tetragonal Sr2Pt4PdGa3 (P-4m2), neutral platinum vacancy (site 3 of 3), 30-site supercell, all Δμ = 0 relative to the elemental phases / AM05 (remark: doubtful: it includes the strain energy of another functional's geometry) / formation energy E_f: 0.93 eV
YPt2Ge (P63/mmc) / HSE06 hybrid DFT / calculated Eg: 0.00 eV